DFT results

Calculations on barium lanthanum niobium oxide (Ba2LaNbO6) (No. 12) with TASK yield a calculated band gap of 4.2 eV.
With HSE06, we obtain for Al2BAs3 (No. 119) (pressurized to 4 GPa) a calculated band gap of 1.5 eV.
With HSE06+D3(BJ), we obtain for gallium aluminum telluride (GaAlTe3) (No. 36) a calculated band gap of 1.1 eV.
Calculations on In2AlP2As (No. 8) (pressurized to 0.5 GPa) with TASK yield a calculated band gap of 2.1 eV.
With LDA, we obtain for the Ca-Zr-Pt-Al compound CaZrPt2Al (No. 119) a calculated band gap of 0.0 eV.
With HSE06, we obtain for Pb5C4Ge (No. 119) a calculated band gap of 0.0 eV.
Calculations on Rh3Ir (Pm-3m) (+3% uniaxial strain along [001], other dimensions held) with GAM yield a calculated band gap of 0.0 eV.
With HSE06, we obtain for CdAlSbTe (No. 160) (lattice fixed to that of CdAlBiTe) a calculated band gap of 1.4 eV.